DFT (r2SCAN) gives an In atom (neighbours O at 2.10, 2.11, 2.13, 2.16 and 2.35 Å; nearest metal Ga at 3.27 Å; 2.56 Å from the defect) at an O vacancy (charge +2; the missing O was bonded to 3 In and 1 Ga; nearest metals In at 2.2 Å, Ga at 2.4 Å, In at 2.4 Å, In at 2.6 Å and Ga at 3.4 Å) in glassy InGaZnO4 (remark: such values missed their lab check, which had only other elements; a learned potential made the glass) a nuclear quadrupole interaction constant C_Q(¹¹⁵In) of -139 MHz and an EFG asymmetry parameter η of 0.24.